Computed values

SiCl2F2* ⟶ SiClF2* + Cl* dissociation on the mixed Ru/Si-terminated (110) facet of RuSi (CsCl type) / optB88-vdW//rev-vdW-DF2 (remark: not checked against measurements) / ΔE_rxn (species adsorbed separately): -0.85 eV
bare Ru(0001) surface, reaction Ti(NMe2)4 → C8H23N4Ti* + H* (by C-H scission; Ti(NMe2)4 = tetrakis(dimethylamido)titanium) at a full inhibitor layer of acetylacetone (enol) (bound by Hacac → C5H7O2* + ½ H2; 2.5 per nm²), 1.57 nm² cell / rev-vdW-DF2//r2SCAN+rVV10 (remark: not checked against measurements; a product has no bond to the surface, and might desorb; the inhibitors move aside, over an unknown barrier) / reaction energy from the separated reactants to the adsorbed products: 0.27 eV
a-Al2O3 with an OH site density of 7.2 sites/nm², reaction O-[C4H12NSi]* + HfCl4 → O-HfCl3* + [C4H12NSi]Cl at a full inhibitor layer of bis(dimethylamino)dimethylsilane (bound by SiMe2(NMe2)2 + H* → SiC4H12N* + C2H7N; 1.8 per nm²), 1.11 nm² cell / rev-vdW-DF2//r2SCAN+rVV10 (remark: not checked against measurements; one patch of a glass that a learned potential made; the slab has a lower form) / reaction energy from the separated reactants to the adsorbed products: -0.12 eV
amorphous Si3N4 surface with 4.3 NH2 nm⁻² and 4.3 NH nm⁻², reaction N-H* + GeCl4 → N-GeCl3* + HCl, 1.16 nm² cell / optB88-vdW//r2SCAN+rVV10 (remark: not checked against measurements; its edge-sharing tetrahedra may be unusually reactive; one patch of a glass that a learned potential made; the slab has a lower form) / ΔE, separated reactants → separated products: -0.16 eV
dissociation of adsorbed C6H6 into adsorbed cyclo[CCHCHCHCHCH] and adsorbed H on Ir(111) / optB88-vdW//rev-vdW-DF2 (remark: not checked against measurements) / ΔE_rxn (species adsorbed separately): 0.62 eV
the reaction PO* → O* + P* on Si-terminated Mo3Si(110) / rev-vdW-DF2 (remark: not checked against measurements) / ΔE_rxn (species adsorbed separately): -0.76 eV
reaction Mo((CH3)3CN)2(C2H5)Cl* → Mo((CH3)3CN)2Cl* + C2H5* on Mo(110) / r2SCAN+rVV10//rev-vdW-DF2 (remark: this method puts whole depositions too far uphill; a bond is so stretched that an adsorbate may be little more than its pieces) / ΔE_rxn (species adsorbed separately): -0.55 eV
otherwise H-covered Si(110), reaction GeH2(g) → GeH2* (addition to dangling bonds; the Ge atom bridges the two sites) at two bonded surface atoms (bare Si and bare Si), 1.25 nm² cell / HSE06-D3(BJ)//r2SCAN+rVV10 with a CCSD(T) cluster correction (remark: not checked against measurements) / reaction energy relative to the separated reactants: -2.69 eV
the reaction TiCl4* + Si* → TiCl3* + SiCl* on Si-terminated C54-TiSi2(111) / rev-vdW-DF2 (remark: this method puts whole depositions too far uphill; the surface itself rearranges) / ΔE_rxn (species adsorbed separately): -0.11 eV
Al(CH3CH(CH2)CH3)* → Al* + CH3CH(CH2)CH3* on Al-terminated Al3Ta(110) / rev-vdW-DF2 (remark: this method puts whole depositions too far uphill) / ΔE_rxn (species adsorbed separately): -0.05 eV
TiN(100) (clean surface), reaction HfCp(NMe2)3 → Hf(C5H5)(NMe2)2* + NMe2* (HfCp(NMe2)3 = (cyclopentadienyl)tris(dimethylamido)hafnium), 1.16 nm² cell / RPBE//r2SCAN+rVV10 (remark: not checked against measurements) / E(adsorbed products) − E(separated reactants), with the surface annealed: 1.63 eV
methylated amorphous SiO2 with 2.8 Si-CH3/nm² and 1.4 OH/nm² (model of SiOCH), reaction [C7H5O2]* + Ru(EtCp)2 → EtCp* + [C7H5O2]Ru(EtCp) (Ru(EtCp)2 = bis(ethylcyclopentadienyl)ruthenium) at a full inhibitor layer of benzoic acid (bound by PhCOOH + OH* → C7H5O2* + H2O; 0.7 per nm²), 1.45 nm² cell / ωB97M-V//r2SCAN+rVV10 (remark: not checked against measurements; one patch of a glass that a learned potential made; the slab may have a lower form) / ΔE, separated reactants → separated products: 2.92 eV